Calculated properties

Crystal, Space group, Case, Functional, Remark, Result
monoclinic Zn3HgCd3Te7, "Cm, no. 8", "indium atom occupying a zinc lattice site (site 2 of 3), 1 of 9 replaced", DFT-HSE06, -, theoretical max. energy gap near E_F 1.211 eV; theoretical energy of the lowest unoccupied state relative to the highest occupied state 0.000 eV
LaPd4Al2, I4/mmm, -, LDA (VWN), -, "near-Fermi-level density of states (DOS, window half-width ≈ 0.4 eV) 0.438 states/eV per atom"
Ce2Ni2Sn, Immm, "(001) surface, 3.9 Å film", DFT-PBEsol, -, "near-Fermi-level density of states (DOS, window half-width ≈ 0.2 eV) 2.913 states/eV per atom; electron spin polarization in an energy window around E_F 88.64 %; maximum site-projected spin moment 0.906 μ_B"
orthorhombic CuZrSi(001) slab, "Pnma, no. 62", t_film = 7.2 Å, r²SCAN+SOC, -, work function φ 3.35 eV
trigonal AlRuSrO6, "P312, no. 149", -, DFT-PBEsol, -, unit-cell edge length a 5.012 Å; lattice parameter c 5.335 Å; ρ 4.460 g/cc; mean nearest-neighbour (NN) spacing 1.948 Å; shortest interatomic distance d_min 1.877 Å
hexagonal AlHf3N2, "P6_3/mmc, no. 194", -, DFT-r2SCAN, -, unit-cell edge length a 3.171 Å; lattice parameter c 19.62 Å
trigonal SnAlBaH, "P3m1, no. 156", -, DFT-PBEsol, -, θ_D from elastic constants 296.9 K
rhombohedral B5P3AsSb, "R3m, no. 160", "sulfur atom occupying a phosphorus lattice site (site 3 of 3), 1 of 12 replaced", DFT-PBEsol, -, substitution energy E_sub 1.45 eV
CdZn5O6, C222, "neutral O vacancy (next to 1 Cd and 3 Zn), 24-atom cell, from the pure elements", DFT-HSE06, doubtful: it includes the strain energy of another functional's geometry, defect formation energy 3.33 eV
L12 Pt3Cr(111) slab, -, t_film = 8.9 Å, DFT-HSE06, -, electron spin polarization in an energy window around E_F 14.53 %; maximum site-projected spin moment 3.669 μ_B
tetragonal Ru4VSc3(110) slab, "P4/mmm, no. 123", t_film = 10.9 Å, r²SCAN+SOC, -, "near-Fermi-level density of states (DOS, window half-width ≈ 0.2 eV) 0.578 states/eV per atom"
stannite CdAg2GeSe4, "I-42m, no. 121", -, PET-OMAD-S (machine-learned potential), -, lowest zone-centre optic mode frequency (negative when imaginary) 27.83 1/cm